{"formula": "amorphous InGaZnO4 of low density (4.75 g/cm³)", "case": "O atom (bonded to 1 In, 1 Ga and 1 Zn at 1.80 to 2.10 Å), defect-free, quenched sample 2", "xc": "HSE06 on r²SCAN geometries", "remark": "such values missed their lab check; a learned potential made the glass", "¹⁷O NMR quadrupolar coupling parameter C_Q [MHz]": 3.56}